Simulation summary

Formula; Space group; Method; net magnetization [Bohr magnetons per atom]
NiCuAl2; P4/mmm; PBEsol; 0.00
Hf3B2O; P3m1; r2SCAN; 0.00
Y₃O₂Cl; P6₃/mmc; r2SCAN; 0.00
Hf3Al3C5; P63/mmc; r2SCAN; 0.00
Ba₃Ga₂Ge₄; I4₁/amd; r2SCAN; 0.00
ordered Sn₀.₇₅Ge₀.₂₅O; P4mm; r2SCAN; 0.00
Ni₈Pt; Immm; r2SCAN; 0.72
Y₂Sc₄Si₆O₂₁; C2; r2SCAN; 0.00
OsWRe₂O₁₂; R-3m; r2SCAN; 0.00
CuPd₄O₅; C2/c; r2SCAN+U; 0.00
ordered MgSe₀.₅S₀.₅; R-3m; r2SCAN; 0.00
LiSr₂UO₄N; Cmme; r2SCAN+U; 0.00